DFT results

r2SCAN meta-GGA predicts that NbFe₄Zn [F4̄3m] has a mean Bader basin volume (Nb) of 14.6 Å³, a mean Bader basin volume (Fe) of 12.4 Å³ and a mean Bader basin volume (Zn) of 13.1 Å³.